Formula; Space group; Theory; Formation energy [eV/atom]
ordered Ge0.75Si0.25; P3m1; r2SCAN; 0.03
Mg2NiO3; P-3m1; r2SCAN; -2.37
FeGa2N3; Pmn21; r2SCAN; -0.46
NbVO5; P21/c; r2SCAN+U+rVV10; -2.62
Ba8Hf7TiO24; Pm-3m; r2SCAN; -3.62
iron(III) tantalate (FeTaO4); I41md; r2SCAN+U; -2.57
KSnSb; P63mc; HSE06; -0.35
NaGeB6; Imma; r2SCAN; 0.01
Co3Be17Al4; P-43m; r2SCAN; -0.21
ordered Sn0.5Ge0.5Te; Cm; r2SCANh; -0.13
Cu6Mn13Al5Te24; C222; r2SCAN+rVV10; -0.45
SrHf2O2N2; R-3m; rev-vdW-DF2; -2.54